Calculated properties

Ba3Lu2O7 (I4/mmm) was studied in DFT-r2SCAN (remark: the magnetic order is undecided), where its magnetic moment per atom equals 0.17 Bohr magnetons per atom.